Formula, Symmetry, Functional, Remark, Maximum zone-center phonon frequency (no LO-TO splitting) [1/cm]
In2SiS, "R-3m, no. 166", DFT-LDA, without LO-TO splitting, 247
IrPTe, "Pca2_1, no. 29", PET-MAD-S 1.6 (machine-learned potential), without LO-TO splitting, 379
GeVAsO6, "P312, no. 149", GGA-PBEsol, without LO-TO splitting, 677
Hf2N2O, "C2/m, no. 12", GGA-PBEsol, without LO-TO splitting, 679